Computed values

Sc2ZrIr [Pnma] was studied in r2SCAN meta-GGA, where its states at the Fermi level per eV per atom of its element (Sc 3d) equals 0.93, its states at the Fermi level per eV per atom of its element (Zr 4d) equals 1.35 and its states at the Fermi level per eV per atom of its element (Ir 5d) equals 0.27. Sc2Ga3 [Fdd2] was studied in r2SCAN meta-GGA, where its states at the Fermi level per eV per atom of its element (Sc 3d) equals 1.10, its states at the Fermi level per eV per atom of its element (Ga 4s) equals 0.033 and its states at the Fermi level per eV per atom of its element (Ga 4p) equals 0.26.